Simulation summary

Crystal & Symmetry & Method & Result \\
\hline
Sn₃Ge₁₁ & No. 160 & HSE06 & density of states within about 0.4 eV of the Fermi level 0.029 states/eV per atom \\
La₂Ta₄Si₃GeC₂ & No. 107 & PBEsol & formation energy -0.64 eV per atom \\